## Cs2TaVCl12 [P2/m]
TPSS results
remark: doubtful: it includes the strain energy of another functional's geometry
CsVCl₆–CsTaCl₆ mixing energy (C2/m endmembers as reference): 0.660 meV per atom